DFT results

## amorphous InZnO_x (In/Zn = 1/2), O atom (bonded to 2 In and 2 Zn at 1.99 to 2.26 Å), quenched sample no. 5, free of defects
r2SCAN results
remark: such values missed their lab check; a learned potential made the glass
quadrupole coupling C_Q of ¹⁷O: -1.57 MHz
field-gradient asymmetry η: 0.50

## low-cristobalite SiO2 (101) facet terminated by single silanols at 4.9/nm², C atom (in C10H26MoN3O; bonded to 3 H and C; one of 6 alike) of the adsorbed product of the step O-Mo(NtBu)2(NMe2)* + H2O → O-Mo(NtBu)(NHtBu)(NMe2)(OH)* (earlier: Mo(NtBu)2(NMe2)2 binds at O-H and loses NMe2 as HNMe2), coverage = 0.61/nm2
PBEsol ΔSCF on r²SCAN+rVV10 geometries results
remark: its lab check passed, but had no case like this; the product may have lower forms
core-level C 1s binding energy (from the vacuum level of the adsorbate-free surface, calibrated to one measured line): 290.47 eV

## hexagonal Os in P63/mmc, Cr diffusing by the vacancy mechanism, Os-site substitutional–vacancy pair, vacancy also on the Os site
optB86b-vdW on r²SCAN geometries results
magnetic moment of Cr (at the transition state): 0 μB

## α-Ga2O3 in R-3c, interstitial Cu, charge +1, no free-carrier scattering, 1e20 defects/cm³
r²SCAN + T-matrix and Boltzmann transport results
remark: this method missed its lab check on dopants that give free carriers; the defect's scattering is probably a little low; rough, as an atom is too loosely held to be harmonic
lattice thermal conductivity at 300 K (perpendicular to c): 13.2 W/(m K)
lattice thermal conductivity at 300 K (along c): 14.0 W/(m K)

## the gas-phase dissociative ionization e⁻ + Y(NH2)(NMe2)2 → Y(NMe2)2 + NH2⁺ + 2 e⁻
ωB97M-V//ωB97X-D3(BJ) results
remark: not checked against measurements
thermochemical threshold energy at 0 K: 15.33 eV

## a free-standing (001) film of 6 cation layers cut from monoclinic (P21/c) ZrO2, 2×1 cell, bare, doped with 1 Y for Zr and 1 interstitial H per 54 Å² cell, dopants in the second cation layer
one-shot HSE06 on r²SCAN+rVV10 orbitals and geometries results
remark: not checked against measurements; the k-mesh can miss a band edge
ionisation energy (face near the dopants): 8.57 eV
ionisation energy (far face): 8.87 eV
electron affinity (face near the dopants): 3.10 eV
electron affinity (far face): 3.40 eV
computed band gap (counting any surface states): 5.47 eV

## wurtzite GaN, Zn–Sc complex (Zn_Ga–Sc_Ga), charge 0, spin 1/2, about Cs symmetry, nucleus: Ga with 4 N at 1.91 to 1.95 Å, 3.82 Å from the atom with the most spin, mean of 2 alike
HSE06 results
remark: the isotropic part lacks core polarization
principal ⁶⁹Ga hyperfine value (smallest in size): -15.9 MHz
principal ⁶⁹Ga hyperfine value (middle in size): -16.0 MHz
principal ⁶⁹Ga hyperfine value (largest in size): -16.8 MHz

## reaction 5 Mo((CH3)3CN)2(N(CH3)2)2(g) + Si3H8(g) → Mo5Si3(s) + 10 CH3C(CH2)CH3(g) + 20 HCN(g) + 29 H2(g)
ωB97M(2) with measured sublimation enthalpies and rev-vdW-DF2's formation energy of the solid results
remark: the same calculation in ωB97M-V missed its lab check
reaction enthalpy at 298 K: 28.54 eV

## amorphous Si3N4 with NH2 and NH surface densities of 4.3 and 4.3 nm⁻², etch step (*N)2SiF2 + HF(g) → (*N)SiF3 + *NH (HF breaking the Si-N back bond; once the site has reacted with 1 HF), fourfold-coordinated Si, initially 1.59/1.61 Å from its F neighbors and 1.73/1.75 Å from its N neighbors, 1.73 Å bond dissociates, 1.16 nm² simulation cell
rev-vdW-DF2//r²SCAN+rVV10 results
remark: r2SCAN+rVV10 missed its lab check on barriers; a proton is already shared or passed in the adsorbed state; its edge-sharing tetrahedra may be unusually reactive; one patch of a glass that a learned potential made; one site of one small amorphous model; the surface is metastable, as it has a lower form
activation barrier (from the adsorbed state): 1.43 eV

## AlP (F-43m) with Si on 6.25% of the P sites (1.5×10²¹ cm⁻³), periodic array of neutral dopants, at the undoped r2SCAN lattice, no spin-orbit coupling
r2SCAN results
remark: not checked against measurements; its carriers are neither clearly free nor bound; the valence band edge is ill-defined
computed mean energy of the impurity band in the gap (above the valence band edge): 0.19 eV
computed bottom of the impurity band in the gap (above the valence band edge): -0.05 eV
computed top of the impurity band in the gap (above the valence band edge): 0.40 eV
filling of the impurity band in the gap: 59 %
share on Si of the impurity band in the gap: 21 %
share on Si's neighbors of the impurity band in the gap: 16 %

## cluster-model (Si10, H-capped, (111)-like) corner Si(OH)-Si bond under oxidation by H2O2 with NH3 in aqueous solution, +3 explicit H2O, [preassociated etchant] = 1 M, stepwise oxidation
r²SCAN-D4/SMD//B3LYP-D4 results
remark: this method missed its lab check; rough, as its top isn't a saddle
Gibbs energy barrier at 25 °C (largest rise from the reactants or any minimum reached first): 67.8 kJ/mol
log10 of the Eyring rate per bond in s⁻¹ (25 °C, 1 mol/L of preassociated etchant): 0.9

## rock-salt ZnO co-doped with 4.17 at.% Na and 4.17 at.% Y (cation basis), stress-free, Zn44Na2Y2O48 SQS supercell, one configuration
HSE06 on r²SCAN+rVV10 geometries results
remark: this method missed its lab check
computed band gap (counting any defect levels): 2.90 eV

## CF3C(O)CC(CF3)O* → CF2C(O)CC(CF3)O* + F* on Al/Cu-terminated η2-CuAl(001) (axes b < c < a)
optB88-vdW//rev-vdW-DF2 results
remark: not checked against measurements
reaction energy (each species adsorbed separately): -2.02 eV

## orthorhombic antipolar HfO2 (space group No. 61, Pbca) containing yttrium on 6.25% of its cation sites and charge-balancing oxygen vacancies on 1.56% of its O sites, polar-phase (111) in-plane lattice, ε_∥ = -2%, this phase in its lowest-energy epitaxial orientation, single quasirandom Hf30Y2O63 supercell
PBEsol results
remark: not checked against measurements
computed band gap (counting any defect levels): 3.87 eV

## AlN in F-43m, in shear on (111) along [1-10], other stresses relaxed
PBEsol results
true shear stress (at 1.4% shear strain): 1.15 GPa
true shear stress (at 3.5% shear strain): 2.82 GPa
true shear stress (at 7% shear strain): 5.36 GPa
true shear stress (at 10.5% shear strain): 7.44 GPa
true shear stress (at 14% shear strain): 9.00 GPa
true shear stress (at 17.5% shear strain): 10.1 GPa

## Ti-N cleavage by aqueous OH⁻ etchant on surface-oxidized Ti nitride (surface cluster model TiF3-NHTi(OH)3), hydrolysis reaction, 3 additional explicit waters, etchant concentration 1 mol/L
ωB97M-V/SMD//B3LYP-D4 results
remark: this method missed its lab check; no saddle was found, so a constrained structure stands in for it; includes the metal's uptake of water; the metal may hold too few waters; forms with a further bridge, which can be much lower, were left out
electronic energy of the transition state relative to the separated reactants (Ti-N breaks): -213.1 kJ/mol

## As substituting for Si at the Σ3 (111)[1-10] symmetric tilt grain boundary in diamond-cubic Si, q = +1, 1 solute atom per 1.16 nm²
r2SCAN results
remark: not checked against measurements; no finite-size charge correction
segregation energy from a substitutional site in bulk Si (negative if bound) (most stable site): -0.02 eV

## SiO2/4H-SiC stack with (0001) and (000-1) interfaces, O atom (bonded to 3 Si at 1.80 to 1.90 Å; 2.6 Å from the defect's centre; 0.4 Å into the 4H-SiC from the interface at the C face (000-1) of 4H-SiC) at a Si vacancy (charge +1; spin moment 1 μB; 1.4 Å into the 4H-SiC from the interface at the C face (000-1) of 4H-SiC) in a stack
HSE06 ΔSCF results
remark: atoms' shifts narrowly missed their lab check; one small model of the interface; the mean of any spin-split line; atoms move off their sites; includes this model's interface dipole
core-level O 1s binding-energy shift (relative to the mean line inside the amorphous SiO2 without the defect): 1.58 eV

## amorphous HfO2 sandwiched between TaN(001) electrodes with 4.8 additional O atoms/nm², added Si atom (bonded to 4 O at 1.60 to 1.68 Å; 3.0 Å into the amorphous HfO2 from the electrode's outer plane) at Si on Hf's site (3.0 Å into the amorphous HfO2 from the electrode's outer plane) in a stack
r2SCAN results
remark: one small model of the interface; the stack has a lower, rebuilt form; includes a wider rearrangement of the stack
Bader charge of Si (ground state): 3.31 e
gain of electrons on the atom with a core hole (in the bands within about 1 eV of the Fermi level): 0.03

## reaction NiCp(NO)* → Ni(cyclo[CCHCHCHCH])(NO)* + H* on Ni-terminated δ-Ni2Si(100) (axes b < a < c) precovered with 22.9 Ni per nm², A = 1.05 nm²
harmonic transition-state theory on RPBE//rev-vdW-DF2 results
remark: the program warned about an electronic state; may be too fast, as any rise to the separated fragments isn't counted
log10 of the forward rate constant in s⁻¹ (200 °C): 2.9
log10 of the forward rate constant in s⁻¹ (300 °C): 4.7
log10 of the forward rate constant in s⁻¹ (400 °C): 6.0
log10 of the reaction probability per collision from the gas (300 °C): 0.0

## polar orthorhombic (Pca21) HfO2 with Sr on 6.25% of the cation sites and Nb on 12.5% of the cation sites, stress-free, one quasi-random Hf26Nb4Sr2O64 cell, uniform polarization reversal through the tetragonal structure
LDA results
remark: the same calculation in r2SCAN+rVV10 missed its lab check; the tetragonal structure is distorted; real films switch at far lower fields
intrinsic coercive field from the path's steepest slope (forward): 12.4 MV/cm
intrinsic coercive field from the path's steepest slope (backward): 14.1 MV/cm

## near-interface Si dangling bond with three Si back-bonds at HfSiO4/Si(001), 0.6 Å into the Si from interface 1, the upper (001) face of Si against HfSiO4, total charge 0, reaction: Si-H + H′2 → Si-H′ + HH′
HISS results
remark: one path at one site in one model; the same calculation in HSE06 missed its lab check
forward barrier: 1.77 eV
reverse barrier: 1.77 eV
reaction energy (final less initial state): 0.00 eV

## a shorted capacitor of polar (Pca21) Hf0.5Zr0.5O2 (001) between RhAl(110) electrodes, 8 cation planes thick, ordered alloy, CsCl-type RhAl strained to fit the film, abrupt single-domain model, polarization counted from cubic fluorite
LDA on r²SCAN+rVV10 geometries results
remark: not checked against measurements
out-of-plane electric field in the film (negative if it opposes the polarization): 3.8 MV/cm

## Ti(CH3)Cl2_ad → Ti(CH3)Cl_ad + Cl_ad on TiSi2(021) (C49 phase, Si termination, axes b > c > a)
harmonic transition-state theory on r²SCAN+rVV10//rev-vdW-DF2 results
remark: the same calculation in rev-vdW-DF2 missed its lab check on barriers; the surface itself rearranges; the saddle has no imaginary mode on a rigid slab; the barrier may be far too high, as the path may not begin at the reactant's lowest pose; the saddle is mainly another motion than the bond's breaking
log10 of the forward rate constant in s⁻¹ (200 °C): 5.3
log10 of the forward rate constant in s⁻¹ (300 °C): 6.6
log10 of the forward rate constant in s⁻¹ (400 °C): 7.5

## interstitial H near the interface of SiO2 on relaxed Si0.25Ge0.75(001), 1.0 Å into the amorphous SiO2 from interface 2, bonded to 1 Ge + 1 Si at charge +1, bonded to 1 Si at charge -1, Fermi level at the VBM of Si0.25Ge0.75, against H2 molecules
HISS results
remark: one site in one model; its depth differs with its charge; not checked against measurements
formation energy (charge -1): 2.26 eV

## Ta substituting for Si at the coincidence interface of Si-terminated CoSi2(111) with β-Si3N4(0001), substituting for Si 0.7 Å from the interface plane, one solute atom per 0.49 nm², matched at 4:1 surface cells, rotated by 0°, Si3N4 strained by -1.2% and -1.2%
r2SCAN results
remark: not checked against measurements; an idealized interface, with no sites tried inside the Si3N4; depends on the coverage, as the cell is narrow
segregation energy from a substitutional site in bulk CoSi2 (negative if bound): -0.20 eV

## amorphous 1:3:2 indium-gallium-zinc oxide, Ga atom (bonded to 4 O; 1.86 Å from the defect) at an O vacancy (charge +2; the missing O was bonded to 3 Ga; nearest metals Ga at 1.9 Å, Ga at 2.1 Å, Ga at 2.4 Å, Ga at 3.3 Å and Ga at 3.3 Å)
r2SCAN results
remark: not checked against measurements; a learned potential made the glass; includes a lasting rearrangement of the glass; without the cell's charged background, about 0.2 eV higher per unit of positive charge; with the core hole its sign may differ
initial-state Ga 1s binding-energy shift (relative to its element's mean in the defect-free film): 0.61 eV
initial-state Ga 1s binding-energy shift (relative to the same atom without the defect): 0.34 eV

## the transition state in the aqueous cleavage of the W-O bond of WO2(OH)-OWO2OH (a cluster model of WO3) by acid hydrolysis with H3O⁺, 4 further explicit waters, etchant at 1 mol/L, hydrolysis; at this point: W-O breaks
B3LYP-D4/C-PCM results
remark: the vibrations don't confirm a saddle
W-O distance (bond to the leaving group): 3.110 Å
magnitude of the imaginary frequency: 28 cm-1

## a shorted capacitor of wurtzite Al0.86B0.14N (0001) between Cu(111) electrodes, 8 cation planes thick, ordered alloy with zigzag chains of the rarer cation, fcc Cu strained to fit the film, abrupt single-domain model, planes counted from the interface that the polarization points away from
r²SCAN+rVV10 results
remark: not checked against measurements; the electrode is strained by up to 6.1%
density of states at the Fermi level in cation plane 1: 0.0035 per eV per cation
density of states at the Fermi level in cation plane 2: 0.00094 per eV per cation
density of states at the Fermi level in cation plane 3: 9.6e-05 per eV per cation
density of states at the Fermi level in cation plane 4: 1.6e-05 per eV per cation
density of states at the Fermi level in cation plane 5: 6.5e-05 per eV per cation
density of states at the Fermi level in cation plane 6: 0.00048 per eV per cation

## WO2Cl2 adsorbed on Si-terminated tetragonal WSi2(112) precovered with 4.0 N(CH3)2 per nm², 1.24 nm² cell
r²SCAN+rVV10//rev-vdW-DF2 results
remark: the same calculation in rev-vdW-DF2 missed its lab check on clean surfaces; the surface itself rearranges; the layer rearranges into a higher form than its reference, and a lower one may exist
adsorption energy (negative if bound): -1.97 eV

## bixbyite Sc2O3, Zr–F complex (Zr_Sc–F_O), q = -2, 6-fold coordinated Sc site, host Sc–O bond lengths 2.08–2.16 Å
r2SCAN results
remark: such values missed their lab check
initial-state O 1s binding-energy shift from the perfect crystal (one atom 2.1 Å from the defect's centre): -0.06 eV
initial-state O 1s binding-energy shift from the perfect crystal (one atom 2.2 Å from the defect's centre): -0.12 eV
initial-state O 1s binding-energy shift from the perfect crystal (one atom 2.3 Å from the defect's centre): -0.14 eV
initial-state O 1s binding-energy shift from the perfect crystal (one atom 2.6 Å from the defect's centre): -0.03 eV
initial-state O 1s binding-energy shift from the perfect crystal (one atom 3.1 Å from the defect's centre, the lower in value of 2 sorts there): -0.31 eV
initial-state O 1s binding-energy shift from the perfect crystal (one atom 3.1 Å from the defect's centre, the higher in value of 2 sorts there): -0.22 eV

## tetragonal gallium aluminum antimonide (GaAlSb2) in P-4m2, Mn at the Ga position (Mn_Ga), chemically ordered alloy
DD-RSH-CAM results
distance from the Mn atom to its nearest neighbour, Sb (charge 0): 2.73 Å
displacement of the Mn atom from the lattice site (charge 0): 0.01 Å
distance from the Mn atom to its nearest neighbour, Sb (charge -1): 2.73 Å
displacement of the Mn atom from the lattice site (charge -1): 0.01 Å